Calculated properties

Within r²SCAN+rVV10, Pnma LaInO3(001) on F-43m BAs(110) is found to have a work of separation (WoS) of 2.45 J m⁻², a minimum interfacial distance of 1.44 Å and an interfacial dipole energy of -2.71 eV. Within r²SCAN+rVV10, Fm-3m Ag(100) on P-6m2 TaN(10-10) is found to have a work of separation (WoS) of 1.77 J m⁻², a minimum interfacial distance of 2.28 Å and a Φ(Ag) − Φ(TaN) of -1.19 eV. Within r²SCAN+rVV10, the polar orthorhombic hafnia-type HfO2(110)–Ni(111) interface (remark: this method failed a lab check: a work of adhesion's change between two substrates) is found to have an interfacial cleavage energy of 1.89 J m⁻², an effective work of adhesion min(W_sep, 2γ_metal) of 1.89 J m⁻² and a Young's contact angle of 104 deg. Within r²SCAN+rVV10, tetragonal Sn(101) deposited on bcc Cs(110) is found to have a work of separation (WoS) of 0.805 J m⁻², a minimum interfacial distance of 3.65 Å and a Φ(Sn) − Φ(Cs) of 1.97 eV. 3C-Ag(110) deposited on hexagonal close-packed Os(10-11), coincidence cell 4 was studied in r²SCAN+rVV10, where its work of separation (WoS) equals 2.87 J m⁻², its minimum interfacial distance equals 2.70 Å and its Φ(Ag) − Φ(Os) equals -1.18 eV. Fm-3m Be2C(111) on Pnma LaYO3(110) was studied in r²SCAN+rVV10, where its work of separation (WoS) equals 1.23 J m⁻², its minimum interfacial distance equals 1.60 Å and its interfacial dipole energy equals 1.98 eV. Within r²SCAN+rVV10, bct In(110) deposited on orthorhombic FeB(110), coincidence cell 2 is found to have a work of separation (WoS) of 1.92 J m⁻², a minimum interfacial distance of 2.44 Å and a Φ(In) − Φ(FeB) of -0.723 eV. hexagonal WN(0001) deposited on hexagonal Co(0001) was studied in r²SCAN+rVV10, where its work of separation (WoS) equals 5.78 J m⁻², its minimum interfacial distance equals 2.41 Å and its Φ(WN) − Φ(Co) equals 0.203 eV. cubic SrS(100) deposited on hexagonal MoSe2(0001) was studied in r²SCAN+rVV10, where its work of separation (WoS) equals 0.374 J m⁻², its minimum interfacial distance equals 3.57 Å and its interfacial dipole energy equals -0.221 eV. face-centered cubic Pt(100) deposited on monoclinic Ni3Sn4(001) was studied in r²SCAN+rVV10, where its work of separation (WoS) equals 4.24 J m⁻², its minimum interfacial distance equals 2.62 Å and its Φ(Pt) − Φ(Ni3Sn4) equals 1.37 eV. Within r²SCAN+rVV10, D03 LaMg3(111) deposited on ζ-Fe2N-type W2C(010) is found to have a work of separation (WoS) of 3.93 J m⁻² and a minimum interfacial distance of 2.24 Å. cubic CdS(110) deposited on vacancy-ordered double perovskite Cs2ZrCl6(110) was studied in r²SCAN+rVV10, where its work of separation (WoS) equals 0.143 J m⁻², its minimum interfacial distance equals 2.92 Å and its interfacial dipole energy equals 0.357 eV.